First-principles data

Q: What does r²SCAN ΔSCF give for an O atom (neighbours Zn at 1.94 Å (which has 4 O), Zn at 1.99 Å (4 O), Zn at 2.06 Å (4 O), Zn at 2.07 Å (4 O); 3.94 Å from the defect) at an O vacancy (charge 0; the missing O was bonded to 4 Zn; nearest metals Zn at 1.2 Å, Zn at 1.5 Å, Zn at 2.6 Å, Zn at 3.0 Å and Zn at 3.0 Å) in amorphous In-Zn oxide (In:Zn = 1:3) (remark: not checked against measurements; a learned potential made the glass; it may ionize in a larger cell; includes a lasting rearrangement of the glass)?
A: The O 1s core-level shift (CLS) from the mean O binding energy in the pristine film is 0.15 eV.